First-principles data

Compound  Symmetry  Method  Frequency of the lowest Γ-point optical mode (negative values denote imaginary frequencies) [1/cm]
As₂CrV  P3̄m1  PET-OMat-S (machine-learned potential)  178.3